harmonic transition-state theory on rev-vdW-DF2 predicts that the reaction HCl* → Cl* + H* on Mo(110) precovered with 8.9 Cl per nm² (1.12 nm² cell) (remark: this method missed its lab check on clean surfaces' barriers; the layer rearranges into a higher form than its reference, and a lower one may exist; the barrier may be too high, as the path starts above the reactants' lowest state) has a log10 of the backward rate constant in s⁻¹ (300 °C, per site at unit coverages) of 2.6.
harmonic transition-state theory on r²SCAN+rVV10//rev-vdW-DF2 predicts that H₂* → 2 H* on O-precovered Ru(0001) (11.8 O/nm²) (in-plane cell area 1.02 nm²) (remark: the same calculation in rev-vdW-DF2 missed its lab check on clean surfaces' barriers) has a log10 of the backward rate constant in s⁻¹ (300 °C, per site at unit coverages) of 9.2 and a log10 of the reaction probability per collision from the gas (300 °C, if the layer doesn't block it) of -1.8.